When the orthorhombic BaH₂(0 0 1) surface (t_film = 3.9 Å) is calculated with PET-OMat-S (machine-learned potential), the γ_surf is 0.41 J/m2.
We ran PBEsol on the (11-20) surface of NbSiC2 (space group P3m1) (8.0 Å film) (remark: doubtful: it includes the strain energy of another functional's geometry) and found that its γ_surf is 2.05 J/m2.
We ran PBE on the NiAs-type BiPt(112̄0) surface (space group #194) (t_film = 6.5 Å) (remark: doubtful: it includes the strain energy of another functional's geometry) and found that its γ_surf is 0.79 J/m2.
When the BiLa₂(1 0 0) surface (space group #139) (t_film = 9.3 Å) is calculated with AM05, the γ_surf is 0.93 J/m2.